Calculated properties

formula & space group & case & functional & remark & result & expt. \\
\hline
LiIO3 & P63 & - & r²SCAN & - & mean κ$_{lat}$ (T = 300 K) 2.447 W m⁻¹ K⁻¹; basal-plane (⊥ c) lattice thermal conductivity at room temperature 2.385 W m⁻¹ K⁻¹; lattice thermal conductivity κ$_{L}$ along c at room temperature 2.571 W m⁻¹ K⁻¹; average lattice thermal conductivity of the isotopically pure crystal at room temperature 2.452 W m⁻¹ K⁻¹ & thermal conductivity 0.65 W/(m K) (along c, 300 K), thermal conductivity 1.27 W/(m K) (α, single crystal, in the basal plane) \\
Y$_{2}$S$_{2}$BrI & #25 & in the Sc$_{2}$S$_{2}$BrI lattice & PET-OMat-S+D3(BJ) (machine-learned potential) & without LO-TO splitting & maximum zone-center phonon frequency (no LO-TO splitting) 401 cm⁻¹ & - \\
Ca$_{2}$N$_{2}$F & #15 & biaxial ε$_{∥}$ = +2%, (001) plane & optB86b-vdW & - & density of electronic states g(E) within roughly 0.2 eV on either side of the Fermi level 0.283 states/eV per atom & - \\
Ti$_{4}$Nb$_{4}$SeS$_{3}$ & #107 & - & SevenNet-l3i5 (machine-learned potential) & doubtful: it includes the strain energy of another functional's geometry & excess enthalpy over a mechanical mixture of P4/nmm TiNbSe and P4/nmm TiNbS 5.400 meV per atom & - \\
VW$_{3}$CN$_{3}$ & #156 & - & SevenNet-l3i5 (machine-learned potential) & without LO-TO splitting & maximum zone-center phonon frequency (no LO-TO splitting) 750 cm⁻¹ & - \\
K2NiF4-type dicalcium silicate & - & biaxial ε$_{∥}$ = +3%, (100) plane & HSE06 & - & unit-cell edge length c 12.00 angstrom; ρ$_{calc}$ 3.704 g/cc; average distance from each atom to its closest neighbor 1.980 angstrom; shortest O nearest-neighbour distance 1.751 angstrom; longest O bond length in the first coordination shell 1.838 angstrom; perpendicular strain ε$_{⊥}$ along the (100) normal -1.894 % & Ca2SiO4 (K2NiF4 type, I4/mmm): a = 3.564, c = 11.66 Å (synthesized at 22-26 GPa, powder X-ray diffraction); unstrained Ca2SiO4 (phase not stated): density 3.27 g/cm³ \\
Al$_{4}$Te$_{3}$SeAt$_{4}$ & #1 & at a pressure of 0.5 GPa & HSE06+D3 & - & longest Al bond length in the first coordination shell 2.681 angstrom; volume change -5.943 % & - \\
AlGa$_{3}$Sb$_{2}$Bi$_{2}$ & #42 & - & HSE06 & - & volume per atom 31 A^3/atom & - \\
In2ZrF6 & P-3m1 & - & LDA & - & ΔE$_{f}$ -3.0 eV/atom & - \\
SrCa$_{2}$Ga$_{4}$ & #71 & +3.6% (001) biaxial strain, out-of-plane dimension fixed & PET-OMAD-S (machine-learned potential) & - & ΔE vs. the undeformed cell 16.77 meV per atom; avg. in-plane stress (+ = tension) 2.754 GPa & - \\
Y2Fe4Si3Ge & Amm2 & - & PET-OMat-S (machine-learned potential) & - & ΔE$_{f}$ -0.6 eV/atom & - \\
HfNb$_{3}$N$_{4}$ & #25 & - & MACE-MPA-0 (machine-learned potential) & - & volume per atom 11 A^3/atom & - \\